formula	symmetry	case	theory	remark	refractive index	n_max − n_min
Bi2MoO6	P21/c	-	HSE06 hybrid DFT	of the electrons alone, at long wavelengths	2.14	0.0228
MgTe2O5	Pbcn	r2SCAN+rVV10 optimized structure	r2SCAN meta-GGA	of the electrons alone, at long wavelengths	2.06	0.146